## ferroelectric orthorhombic HfO2, carbon at the oxygen position, at the O site with 4 Hf neighbors (average distance 2.18 Å), spin moment 0 μB in the +4 charge state and 1 μB in the +3 charge state, with the +4 charge state in a metastable structure
r²SCAN results
remark: it has rearranged away from the named sites; such values missed their lab check
emission FWHM at 0 K for electron capture in charge state +4: 0.52 eV

## AlN, complex of beryllium at the aluminum position and a nitrogen monovacancy, total spin moment of 1 μB in the +1 charge state and 0 μB in the 0 charge state
HSE06 results
remark: such values missed their lab check
emission FWHM at 0 K for electron capture in charge state +1: 0.57 eV

## monoclinic ZrO2 (No. 14), nitrogen at the oxygen position, at the O site with 3 Zr neighbors (average distance 2.09 Å), spin moment 1 μB in the +2 charge state and 0 μB in the +1 charge state, with the +2 charge state in a metastable structure
HISS results
remark: one charge is never the lowest (negative U); such values missed their lab check
emission FWHM at 0 K for electron capture in charge state +2: 0.63 eV

## fluorite CeO2, oxygen monovacancy, total spin moment of 0 μB in the +2 charge state and 1 μB in the +1 charge state
HISS results
remark: such values missed their lab check
0 K emission peak width (FWHM) for capture of a VBM hole by the +1 charge state: 0.55 eV